rev-vdW-DF2 run on *CCH2OH → *CCHOH + *H over Ru(0001) finished: transition-state C–H bond length for the bond being broken = 1.51 Å, modulus of the imaginary harmonic frequency of the transition structure on a rigid slab = 657 1/cm, net adsorbate charge at the transition state from Bader analysis = -0.46 e, change in forward activation energy on including zero-point energy = -0.14 eV
rev-vdW-DF2 run on *CH2C(O)CHC(CH)O → *CH2C(O)CHC(C)O + *H over Mo(321) finished: transition-state C–H bond length for the bond being broken = 1.50 Å, modulus of the imaginary harmonic frequency of the transition structure on a rigid slab = 969 1/cm, net adsorbate charge at the transition state from Bader analysis = -2.49 e, change in forward activation energy on including zero-point energy = -0.11 eV
rev-vdW-DF2 run on *CH2CHCHO → *CH2CHCO + *H over Rh(111) finished: transition-state C–H bond length for the bond being broken = 1.47 Å, modulus of the imaginary harmonic frequency of the transition structure on a rigid slab = 622 1/cm, net adsorbate charge at the transition state from Bader analysis = -0.43 e, change in forward activation energy on including zero-point energy = -0.16 eV
rev-vdW-DF2 run on *CH3CO → *CH2CO + *H over Ir(111) finished: transition-state C–H bond length for the bond being broken = 1.48 Å, modulus of the imaginary harmonic frequency of the transition structure on a rigid slab = 671 1/cm, net adsorbate charge at the transition state from Bader analysis = -0.35 e, change in forward activation energy on including zero-point energy = -0.14 eV